Cl6 Cs1 Pu1 Sr1 (P-31c); r2SCAN+U; net spin moment 0.56 μ_B/atom
Cl5 Co1 Rb2 (P2/m); r2SCAN+U+rVV10; net spin moment 0.00 μ_B/atom